DFT results

DFT-PBEsol run on lead zirconate titanate 50/50 in Pmm2, (001)-plane biaxial strain: +0.5% finished: average volume per atom = 14 Å³ per atom
PET-OMat-S (machine-learned potential) run on TiCuInAl in P4mm finished: lowest Γ-point phonon frequency excluding acoustic modes (imaginary reported as negative) = 96.55 cm-1
DFT-PBEsol run on FePt₂Ni in P4/mmm, uniaxial strain ε = -2% along [001] finished: net magnetization = 1.2 μB per atom
DFT-PBE run on gallium monoselenide, two-dimensional structure, uniaxial ε = +1% along the shortest lattice translation finished: mean nearest-neighbour (NN) spacing = 2.483 angstrom, geometric thickness (center to center of the outermost atoms) = 4.808 angstrom, minimum distance from Ga to its nearest neighbors = 2.470 angstrom, longest Ga–neighbour distance in the first coordination sphere = 2.503 angstrom, resulting in-plane strain in the transverse direction = -0.230 %